At the r²SCAN level, rhombohedral LaMnO3 (without spin polarization) (remark: doubtful: it includes the strain energy of another functional's geometry) shows a ΔE vs. FM start of 1949 meV per Mn atom.